First-principles data

formula, system, functional, remark, lowest-formation-energy charge state with the Fermi level at the valence band edge of amorphous Si3N4 [e], q at E_F = E_CBM of amorphous Si3N4 [e]
an N dangling bond (backed by two Si) with added H near the interface of SiO2 on Si3N4 (model 2), 1.6 Å into the amorphous Si3N4 from interface 2, HISS, one site in one model; shallow levels aren't counted; a lower structure may be missing; the carrier is trapped on other atoms nearby, 1, 0.00